Computed values

Formula  Case  Theory  3rd shortest As–Hf distance, counting neighbors of As and of its unrelaxed position [Å]  As–Hf bond-stretching force constant (3rd closest Hf atom among the neighbours of As and of its original site) [eV/Å²]
m-hafnium oxide  substitutional arsenic impurity at the oxygen site, As relaxed away from the three-coordinate oxygen site, resembling a vacancy–interstitial complex, +1 charge state  DFT (PBEsol)  3.16  0.9